PBEsol on HSE06 geometries run on zinc-blende carborundum, carbon–nitrogen complex (C_{Si}–N_{C}), 3C polytype, charge 0, spin 1/2, about C3v symmetry, nucleus: C with 3 C at 1.56 Å, part of the defect and with the most spin finished: A_iso(¹³C) = 31.0 MHz, anisotropic ¹³C HFC A_aniso (A∥ = A_iso + 2A_aniso) = 23.6 MHz, spin density integrated over the atom's Voronoi cell = 0.221 electrons